First-principles data

## orthorhombic Mg2Au5Al (space group Pbam, No. 55)
r²SCAN results
nearest neighbours (Au–Al): 2.65 Å
nearest neighbours (Mg–Au): 2.81 Å

## trigonal Y2Ir12Si7 (space group P-3, No. 147)
r²SCAN results
nearest neighbours (Ir–Si): 2.37 Å
nearest neighbours (Y–Si): 3.05 Å

## triclinic C32H32Br2N4Pd (space group P-1, No. 2)
r2SCAN+rVV10 results
nearest neighbours (N–H): 1.02 Å
nearest neighbours (H–C): 1.08 Å
nearest neighbours (N–C): 1.31 Å
nearest neighbours (C–C): 1.38 Å
nearest neighbours (N–Pd): 2.01 Å
nearest neighbours (Pd–Br): 2.45 Å

## tetragonal ordered Zr0.5Ti0.5AgGe2 (space group P4mm, No. 99)
r²SCAN results
nearest neighbours (Ag–Ag): 2.70 Å
nearest neighbours (Ge–Ge): 2.70 Å
nearest neighbours (Ag–Ge): 2.74 Å
nearest neighbours (Ti–Ge): 2.77 Å
nearest neighbours (Zr–Ge): 2.80 Å

## monoclinic SbP2O7 (space group P21/c, No. 14)
r²SCAN results
nearest neighbours (P–O): 1.52 Å
nearest neighbours (Sb–O): 2.05 Å

## hexagonal AcAl2 (space group P6/mmm, No. 191)
r²SCAN results
nearest neighbours (Al–Al): 2.61 Å
nearest neighbours (Ac–Al): 3.53 Å

## orthorhombic La2RhAu (space group Amm2, No. 38)
r²SCAN results
nearest neighbours (La–Rh): 2.62 Å
nearest neighbours (Rh–Au): 3.06 Å
nearest neighbours (La–Au): 3.10 Å

## monoclinic C10H8Dy2N4O14S (space group C2/c, No. 15)
r2SCAN+rVV10 results
nearest neighbours (Dy–O): 2.28 Å

## cubic BaPdSn (space group P213, No. 198)
r²SCAN results
nearest neighbours (Pd–Sn): 2.59 Å
nearest neighbours (Ba–Pd): 3.29 Å

## trigonal In2SiF6 (space group P-3m1, No. 164)
r²SCAN results
nearest neighbours (Si–F): 1.70 Å
nearest neighbours (In–F): 2.90 Å

## Ba2Sr4Ca3 (space group C2/m)
r²SCAN results
nearest neighbours (Sr–Ca): 4.03 Å
nearest neighbours (Ba–Ca): 4.06 Å

## tetragonal ErNi2P2 (space group I4/mmm, No. 139)
r²SCAN results
nearest neighbours (Ni–P): 2.25 Å
nearest neighbours (Er–P): 2.94 Å